crystal & space group & system & method & remark & substitution energy [eV] \\
\hline
AlGa3P4 & P-43m, #215 & Sn substituting for Ga (Sn_Ga), site fraction 1/12 & MACE-MPA-0 (machine-learned potential) & - & 1.04 \\
FeSi-type RuGe & - & Sb substituting for Ge (Sb_Ge), site fraction 1/16 & PBE & doubtful: it includes the strain energy of another functional's geometry & 1.08 \\
α-TiNI & Pmmn & Se substituting for I, 1 in 8 & MACE-MPA-0+D3(BJ) (machine-learned potential) & - & 0.89 \\
Cd3HgS2Se2 & Pmm2, #25 & Sb substituting for S (Sb_S) (next to 2 Cd and 2 Hg), site fraction 1/8 & PBEsol & - & 1.87 \\
CSi3 & P3m1, #156 & P substituting for C (P_C) (site 1 of 2), site fraction 1/8 & SCAN & doubtful: it includes the strain energy of another functional's geometry & -0.35 \\
Ga2AlAs3 & P63mc & In substituting for Ga (site 2 of 2), 1 in 12 & LDA & doubtful: it includes the strain energy of another functional's geometry & 0.35 \\
GaAl5As6 & P3m1 & Zn substituting for Al (site 4 of 5), 1 in 15 & SevenNet-0+D3(BJ) (machine-learned potential) & - & 0.50 \\
bismuth selenoiodide & Pnma, #62 & Pb substituting for Bi (Pb_Bi), site fraction 1/8 & LDA & doubtful: it includes the strain energy of another functional's geometry & 0.63 \\
Hf3TiN4 & Pm-3m, #221 & Zr substituting for Ti (Zr_Ti), site fraction 1/4 & MACE-MPA-0 (machine-learned potential) & - & -0.01 \\
Li2RhGa & F-43m, #216 & Pd substituting for Rh (Pd_Rh), site fraction 1/8 & r2SCAN & doubtful & -0.20 \\
SrCaTi2O6 & I-42m, #121 & Pb substituting for Sr (Pb_Sr), site fraction 1/4 & PBE & - & 4.38 \\
Zr3CN2 & P-3m1 & Pb substituting for Zr (next to 6 N), 1 in 12 & PBEsol & - & 6.75 \\
PdPb2 & I4/mcm, #140 & Ni substituting for Pd (Ni_Pd), site fraction 1/8 & WC & doubtful: it includes the strain energy of another functional's geometry & 1.17 \\
Mg2MnSe3 & C2/m, #12 & Sb substituting for Se (Sb_Se) (site 2 of 2), site fraction 1/18 & RPBE & doubtful: it includes the strain energy of another functional's geometry & 2.93 \\
Hg2SeTe & R3m, #160 & Zn substituting for Hg (Zn_Hg) (next to 1 Se and 3 Te), site fraction 1/14 & PBEsol & - & -0.69 \\
MoCo2 & I41/amd & W substituting for Mo, under -1.2% of biaxial strain in the (001) plane, 1 in 8 & PBEsol & - & -0.07 \\
ZrTi2N3 & P-3m1, #164 & Sn substituting for Ti (Sn_Ti), site fraction 1/8 & vdW-DF-cx & doubtful: it includes the strain energy of another functional's geometry & 7.04 \\
Sn2Si3Ge5 & Cm & Al substituting for Sn (site 2 of 2), 1 in 6 & MACE-MPA-0 (machine-learned potential) & - & -0.14 \\
β-Ge3N4 & P63/m & C substituting for N (site 1 of 2), 1 in 16 & PBEsol & doubtful & 2.92 \\
GaAlO3 & R3, #146 & Si substituting for Al (Si_Al) (site 2 of 2), site fraction 1/8 & LDA & doubtful: it includes the strain energy of another functional's geometry & 3.23 \\
Ba2CuHgS4 & P4/mmm & As substituting for S (5-fold site), 1 in 16 & revPBE & doubtful: it includes the strain energy of another functional's geometry & 2.01 \\
LiSrSbS3 & P2_1/c, #14 & Ni substituting for Li (Ni_Li), site fraction 1/4 & MACE-MPA-0 (machine-learned potential) & - & 2.51 \\
GST & Cm, #8 & Bi substituting for Sb (Bi_Sb) (site 1 of 2), site fraction 1/8 & PBE & - & -0.19 \\
chalcopyrite zinc germanium arsenide & - & Cd substituting for Zn (Cd_Zn), site fraction 1/8 & PBE & - & 0.39 \\